Computed values

We ran r²SCAN molecular dynamics on one impact of a neutral 75 eV Ar atom on pristine W(110) (normal impact on a slab at 0 K, aimed 0.1 Å away from the topmost W, with a top W atom 0.10 Å off the incident axis and another W, 2.1 Å deep, 1.48 Å off it, signed depth from the topmost host atom, negative outward) (remark: one trajectory, not a mean) and found that its rise in potential energy 0.7 fs into the simulation is -0.03 eV, its rise in potential energy 4.1 fs into the simulation is -0.03 eV, its rise in potential energy 7.5 fs into the simulation is 0.09 eV, its rise in potential energy 10.9 fs into the simulation is 0.95 eV, its rise in potential energy 14.4 fs into the simulation is 11.31 eV and its rise in potential energy 18.5 fs into the simulation is 62.87 eV.
When one impact of a neutral 50 eV Ar atom on hydroxylated monoclinic HfO2(-111), with 2.3 terminal OH, 2.3 bridging OH and 2.3 H2O per nm² (incident at 90° to the surface plane, undeflected path 1.16 Å from H and 1.18 Å from O, respectively 0.2 Å above and 0.3 Å below the highest host atom, depth positive below that atom, target temperature 0 K) is calculated with r²SCAN molecular dynamics (remark: the total energy wasn't well conserved; one trajectory, not a mean), the rise in potential energy 176.5 fs into the simulation is 18.34 eV, the rise in potential energy 216.6 fs into the simulation is 18.73 eV and the rise in potential energy 298.3 fs into the simulation is 17.69 eV.
When one impact of a neutral 50 eV Ar atom on restructured form of amorphous Al₂O₃ with F (impinging along the normal, 0.1 Å off the middle of the widest gap between top atoms, lateral distances 0.39 Å to Al sitting 1.4 Å below the top and 1.55 Å to O sitting 0.9 Å below the top, 0 K slab, depths referenced to the host's top atom (positive below, negative above)) is calculated with r²SCAN molecular dynamics (remark: one trajectory, not a mean; a learned potential made the glass), the rise in potential energy 228 fs into the simulation is 19.99 eV.
We ran r²SCAN molecular dynamics on the recoil ejection of S from the surface of initially clean Cu(110) surface with S at a coverage of 11.2 × 10¹⁴ cm⁻² (0.72 nm² slab at 0 K, outermost S with 4 bonds to substrate Cu, launched at 6.542 eV along the outward normal, single run) and found that its rise in potential energy 8.63 fs into the simulation is 0.80 eV, its rise in potential energy 18.4 fs into the simulation is 2.35 eV, its rise in potential energy 28.12 fs into the simulation is 3.55 eV, its rise in potential energy 42.51 fs into the simulation is 4.50 eV, its rise in potential energy 60.71 fs into the simulation is 5.09 eV and its rise in potential energy 79.16 fs into the simulation is 5.40 eV.
We ran r²SCAN molecular dynamics on the recoil ejection of SiBr from the surface of Si(100)(2×1) with H–Si–Si–H dimers after replacement of H by Br to a coverage of 6.8 × 10¹⁴ atoms/cm² (recoil: 16.44 eV to whole SiBr, direction: outward normal, Si-Si bonds to surface: 3, depth of group's Si below highest atom: 2.10 Å, cell: 1.18 nm², temperature: 0 K, one trajectory) and found that its rise in potential energy 82.05 fs into the simulation is 8.55 eV, its rise in potential energy 96.02 fs into the simulation is 9.18 eV, its rise in potential energy 110.94 fs into the simulation is 9.40 eV, its rise in potential energy 123.7 fs into the simulation is 9.27 eV and its rise in potential energy 139.19 fs into the simulation is 8.91 eV.
When one impact of a neutral 50 eV Ar atom on α-quartz SiO₂(0001) with 9.7 geminal silanols per nm² (incident along the normal, aimed at a point 0.1 Å from the highest Si atom, on a line that passes 1.36 Å from O at the top and 1.42 Å from O 0.2 Å below the top, slab at 0 K, depths below the host's highest atom, negative above it) is calculated with r²SCAN molecular dynamics (remark: the total energy wasn't well conserved; one trajectory, not a mean), the rise in potential energy 190.4 fs into the simulation is 22.64 eV and the rise in potential energy 392.1 fs into the simulation is 16.52 eV.